Computed values

r2SCAN+rVV10 shifted to the HSE06 gap predicts that C₁₅H₂₀N₄ in C2/m, #12 has a refractive index at long wavelengths of 1.72, an electronic permittivity of 2.95, a refractive index at 589 nm of 1.74, a birefringence at long wavelengths of 0.059, a birefringence at 589 nm of 0.059 and a Abbe number of 45.
r2SCAN+rVV10 gives Cs2GaBr5 in I4mm an energy above hull of 52 meV/atom, a cohesive energy of 3.02 eV/atom and a density of 4.02 g/cm³.
r2SCAN predicts that Sc4CuGa3 in Pmm2 has a mean Bader basin volume (Sc) of 12.7 Å³, a mean Bader basin volume (Cu) of 23.8 Å³ and a mean Bader basin volume (Ga) of 25.8 Å³.
r2SCAN gives MgPd₂F₈ in C2/m, #12 a distance to the next valence band of its spin of 0.01 eV.
r2SCAN gives SrAuGa in Imm2, #44 a permittivity at 633 nm (ε1) of -1.2 and a permittivity at 633 nm (ε2) of 17.
r2SCAN predicts that Sc₄FeIr₃ in I4/mmm, #139 has a states at the Fermi level of 0.24 per eV per atom.
r2SCAN+rVV10 predicts that C₆H₈MnO₄ in C2/c, #15 has a mean electron mass of 6.40 electron masses.
r2SCAN+rVV10 gives Cu₅Ge₂Te₇ in C2, #5 a calculated band gap of 0.00 eV.
r2SCAN+SOC gives Ca₂HgO₂Cl₂ in C2/m, #12 a valence spin splitting of 0.00 meV, a valence spin splitting coefficient α of 0.00 eV Å, a conduction spin splitting of 0.00 meV and a conduction spin splitting coefficient α of 0.00 eV Å.
HSE06 gives La₂ZnZrO₆ in R3̄, #148 a calculated band gap of 5.71 eV.
r2SCAN gives Ti3Co4As4 in Pm an elastic constant (C44) of 82.7 GPa, an elastic constant (C55) of 62.6 GPa, an elastic constant (C66) of 72.4 GPa, an elastic constant (C15) of -3.1 GPa, an elastic constant (C25) of -3.7 GPa and an elastic constant (C35) of -14.0 GPa.
r2SCAN gives Ti10Sb6P in P-31m a resistivity times mean free path along worst axis of 31.9 ×10⁻¹⁶ Ω m².
r2SCAN gives ScMnAl5 in P4/mmm a states at the Fermi level of 0.41 per eV per atom.
r2SCAN gives CsInF₄ in Pbcm, #57 a quadrupole coupling size (In) of 252 MHz and a highest NQR line (In) of 42.0 MHz.
r2SCAN predicts that HfPd₂ in Cmcm, #63 has a nearest neighbours (Hf–Pd) of 2.72 Å.
r2SCAN+U gives EuFe₂(SeO₃)₄ in P2/m, #10 a net moment of 0.00 μB per atom.